Calculated properties

crystal & space group & functional & remark & E$_{f}$ [eV atom⁻¹] \\
\hline
Mg$_{2}$Si$_{3}$ & No. 58 & r²SCAN & - & 0.32 \\
InGa$_{2}$ & No. 139 & OFR2 & - & 0.10 \\
Zr$_{6}$IrSb$_{2}$ & No. 189 & vdW-DF-cx & doubtful: it includes the strain energy of another functional's geometry & -0.71 \\
BeTl$_{2}$TiTe$_{4}$ & No. 42 & GGA-PBEsol & - & -0.32 \\
Mn$_{2}$CrGeS$_{6}$ & No. 146 & r²SCAN & - & -0.75 \\
LuNbS4 & C2/c & GGA-PBEsol & - & -1.31 \\
LiScPdNi & F-43m & HSE & - & -0.53 \\
TiSeS & No. 115 & MS-B86bl & doubtful: it includes the strain energy of another functional's geometry & -1.17 \\